First-principles data

## near-interface O vacancy in polar-face SiO<sub>2</sub>/4H-SiC interface model 3, 0.6 Å into the amorphous SiO2 from interface 2, the C face, (000-1), of 4H-SiC against SiO2, total charge 0, reaction: Si-C + H2 → Si-H + H-C
r²SCAN results
remark: one path at one site in one model; may include a change elsewhere in the stack; not checked against measurements
forward activation energy: 2.75 eV
back-reaction barrier, E<sub>b</sub>,rev: 2.26 eV
reaction energy (negative = exothermic): 0.49 eV

## Si dangling bond bonded to two O atoms and one Si atom near the interface between SiO<sub>2</sub> and Si(111), 1.4 Å into the amorphous SiO2 from interface 1, total charge 0, reaction: Si-H + H′2 → Si-H′ + HH′
r2SCAN+rVV10 results
remark: one path at one site in one model; the same calculation in HSE06 missed its lab check
forward activation energy: 2.02 eV
back-reaction barrier, E<sub>b</sub>,rev: 2.02 eV
reaction energy (negative = exothermic): 0.00 eV